Relaxed structures from a DFT study of a free-standing 1.69 nm diameter [100] nanowire of RhSi (P213); 82 atoms per repeat

They can include metastable forms, forms that only their symmetry keeps from distorting, and reference structures, such as a clean host or a free molecule. Many lattices were held, and may come from another functional.

A wire (41 Rh and 41 Si atoms), relaxed in PBEsol:
82
Lattice="4.6857 0 0 0 28.1 0 0 -14.05 24.3353" pbc="T F F"
Rh 0.863 9.109 5.045
Rh 0.731 4.612 5.117
Si 1.567 6.786 5.072
Si 1.758 11.346 5.152
Si 3.063 4.526 5.673
Si 3.198 9.211 5.692
Rh 3.895 6.88 5.849
Rh 4.084 11.407 5.852
Rh 4.038 2.285 6.001
Rh 1.651 3.12 7.249
Si 0.747 5.423 7.285
Rh 1.648 7.729 7.31
Si 0.814 10.079 7.286
Rh 1.754 12.348 7.327
Si 0.659 0.812 7.368
Si 4.08 12.493 7.996
Si 3.917 3.081 8.133
Si 3.967 7.726 8.118
Rh 2.976 0.838 8.187
Rh 3.073 5.415 8.163
Rh 3.131 10.038 8.168
Si 1.603 2.21 9.602
Rh 0.75 4.52 9.569
Si 1.627 6.859 9.612
Rh 0.748 9.17 9.568
Si 1.634 11.515 9.56
Rh 0.725 13.747 9.637
Rh 0.671 -0.016 9.666
Si 2.99 -0.014 10.408
Si 3.101 9.166 10.429
Si 3.11 13.813 10.355
Rh 3.975 2.257 10.496
Si 3.106 4.548 10.466
Rh 3.996 6.832 10.48
Rh 3.995 11.454 10.463
Rh 1.651 3.081 11.909
Si 0.757 5.386 11.931
Rh 1.64 7.733 11.902
Si 0.748 10.017 11.918
Rh 1.593 12.303 11.853
Si 0.57 14.57 11.928
Si 0.785 0.656 11.955
Rh 2.945 14.599 12.648
Rh 3.114 0.753 12.738
Si 3.894 12.364 12.727
Si 3.98 3.058 12.776
Rh 3.079 5.413 12.82
Si 3.97 7.719 12.781
Rh 3.079 10.026 12.769
Si 1.666 2.201 14.245
Rh 0.762 4.522 14.231
Rh 0.734 9.178 14.234
Si 1.571 11.532 14.224
Rh 0.564 13.737 14.168
Rh 0.77 -0.03 14.274
Si 1.632 6.872 14.26
Si 2.91 13.839 14.945
Si 3.08 -0.045 14.983
Rh 4.018 2.253 15.086
Si 3.119 4.537 15.098
Rh 4.005 6.875 15.122
Si 3.076 9.204 15.111
Rh 3.933 11.454 15.066
Rh 1.525 12.383 16.532
Si 0.993 0.76 16.585
Rh 1.769 3.063 16.555
Si 0.755 5.374 16.558
Rh 1.637 7.773 16.559
Si 0.727 10.062 16.6
Rh 3.331 0.658 17.19
Si 3.823 12.535 17.188
Rh 3.04 5.448 17.361
Si 3.95 7.739 17.421
Si 4.067 2.908 17.47
Rh 3.077 10.147 17.499
Rh 0.686 4.486 18.756
Si 0.707 11.501 18.768
Rh 0.655 9.131 18.887
Si 1.537 6.794 19.032
Si 3.026 4.454 19.512
Rh 3.887 6.766 19.63
Si 2.973 8.939 19.589

A wire (41 Rh and 41 Si atoms), relaxed in r2SCAN:
82
Lattice="4.6857 0 0 0 28.1 0 0 -14.05 24.3353" pbc="T F F"
Rh 0.883 9.114 5.008
Rh 0.745 4.609 5.084
Si 1.568 6.781 5.057
Si 1.775 11.353 5.129
Si 3.072 4.514 5.661
Si 3.216 9.23 5.672
Rh 3.893 6.887 5.821
Rh 4.103 11.427 5.823
Rh 4.03 2.256 5.978
Rh 1.642 3.103 7.243
Si 0.749 5.415 7.262
Rh 1.643 7.729 7.296
Si 0.826 10.092 7.262
Rh 1.767 12.374 7.305
Si 0.648 0.788 7.369
Si 4.096 12.515 7.975
Si 3.911 3.059 8.116
Rh 3.08 5.406 8.143
Si 3.966 7.726 8.104
Rh 3.141 10.048 8.146
Rh 2.967 0.81 8.18
Si 1.632 11.541 9.541
Si 1.594 2.189 9.594
Rh 0.751 4.515 9.564
Si 1.628 6.858 9.601
Rh 0.755 9.184 9.559
Rh 0.729 13.786 9.628
Rh 0.662 -0.05 9.676
Si 2.975 -0.029 10.407
Si 3.106 9.177 10.417
Rh 3.993 11.475 10.447
Si 3.117 13.827 10.355
Rh 3.966 2.243 10.489
Si 3.104 4.544 10.459
Rh 3.995 6.835 10.471
Rh 1.647 3.07 11.912
Si 0.758 5.383 11.932
Rh 1.641 7.738 11.901
Si 0.747 10.029 11.916
Rh 1.584 12.322 11.851
Si 0.551 14.592 11.928
Si 0.78 0.643 11.962
Rh 2.93 14.638 12.637
Rh 3.111 0.732 12.74
Si 3.882 12.388 12.726
Si 3.977 3.05 12.778
Rh 3.083 5.412 12.822
Si 3.973 7.724 12.783
Rh 3.083 10.037 12.764
Rh 0.768 4.517 14.245
Rh 0.738 9.193 14.244
Si 1.564 11.551 14.232
Rh 0.551 13.762 14.167
Rh 0.765 -0.059 14.289
Si 1.667 2.184 14.255
Si 1.637 6.878 14.271
Si 2.894 13.853 14.938
Si 3.068 -0.063 14.987
Rh 4.018 2.235 15.093
Si 3.123 4.532 15.108
Rh 4.009 6.882 15.134
Si 3.08 9.213 15.117
Rh 3.922 11.472 15.074
Si 1.027 0.741 16.605
Rh 1.787 3.044 16.577
Si 0.765 5.37 16.573
Rh 1.641 7.789 16.582
Si 0.729 10.075 16.629
Rh 1.511 12.392 16.555
Rh 3.369 0.606 17.199
Si 3.806 12.57 17.186
Rh 3.046 5.449 17.379
Si 3.96 7.745 17.448
Si 4.087 2.863 17.486
Rh 3.095 10.148 17.526
Rh 0.685 4.465 18.773
Si 0.583 11.51 18.783
Rh 0.657 9.14 18.936
Si 1.539 6.783 19.059
Si 3.024 4.441 19.522
Si 2.966 8.922 19.617
Rh 3.891 6.759 19.663
